{"formula": "CeSn6Th", "sg": "#123", "case": "119Sn Mössbauer effect", "xc": "DFT (r2SCAN)", "mean isomer shift against CaSnO3 or SnO2 [mm/s]": 2.39}
{"formula": "InSbSn", "sg": "#8", "case": "119Sn Mössbauer effect", "xc": "r2SCAN+rVV10", "mean isomer shift against CaSnO3 or SnO2 [mm/s]": 2.57}
{"formula": "GaSn3Sr2Zn4", "sg": "#115", "case": "119Sn Mössbauer effect", "xc": "DFT (r2SCAN)", "mean isomer shift against CaSnO3 or SnO2 [mm/s]": 1.87}
{"formula": "Ca2FeRhSn4", "sg": "#38", "case": "119Sn Mössbauer effect", "xc": "DFT (r2SCAN)", "mean isomer shift against CaSnO3 or SnO2 [mm/s]": 1.95}
{"formula": "Sr2Ca5Sn3N2", "sg": "Cmmm", "case": "119Sn Mössbauer spectrum", "xc": "DFT (r2SCAN)", "mean isomer shift against CaSnO3 or SnO2 [mm/s]": 1.93}
{"formula": "Ir2La3Pd2Sn4", "sg": "#71", "case": "119Sn Mössbauer effect", "xc": "DFT (r2SCAN)", "mean isomer shift against CaSnO3 or SnO2 [mm/s]": 1.69}
{"formula": "I8Sn3Tl2", "sg": "#12", "case": "119Sn Mössbauer effect", "xc": "r2SCAN+rVV10", "mean isomer shift against CaSnO3 or SnO2 [mm/s]": 4.02}
{"formula": "MgSn", "sg": "#59", "case": "119Sn Mössbauer effect", "xc": "DFT (r2SCAN)", "mean isomer shift against CaSnO3 or SnO2 [mm/s]": 2.40}
{"formula": "ScRu2Sn2", "sg": "Pmmn", "case": "119Sn Mössbauer spectrum", "xc": "DFT (r2SCAN)", "mean isomer shift against CaSnO3 or SnO2 [mm/s]": 1.60}
{"formula": "Au3PtSn6", "sg": "#14", "case": "119Sn Mössbauer effect", "xc": "DFT (r2SCAN)", "mean isomer shift against CaSnO3 or SnO2 [mm/s]": 2.32}
{"formula": "Au3MgSn4Sr2", "sg": "#115", "case": "119Sn Mössbauer effect", "xc": "DFT (r2SCAN)", "mean isomer shift against CaSnO3 or SnO2 [mm/s]": 2.01}
{"formula": "AgSe4Sn2", "sg": "#82", "case": "119Sn Mössbauer effect", "xc": "r2SCAN+rVV10", "mean isomer shift against CaSnO3 or SnO2 [mm/s]": 2.32}
{"formula": "Co6Sn6Y", "sg": "#191", "case": "119Sn Mössbauer effect", "xc": "DFT (r2SCAN)", "mean isomer shift against CaSnO3 or SnO2 [mm/s]": 1.71}
{"formula": "As3Sn4", "sg": "#166", "case": "119Sn Mössbauer effect", "xc": "r2SCAN+rVV10", "mean isomer shift against CaSnO3 or SnO2 [mm/s]": 2.76}
{"formula": "MnScSn", "sg": "#189", "case": "119Sn Mössbauer effect", "xc": "DFT (r2SCAN)", "mean isomer shift against CaSnO3 or SnO2 [mm/s]": 1.66}
{"formula": "La3Ru2Sn7", "sg": "#65", "case": "119Sn Mössbauer effect", "xc": "DFT (r2SCAN)", "mean isomer shift against CaSnO3 or SnO2 [mm/s]": 2.03}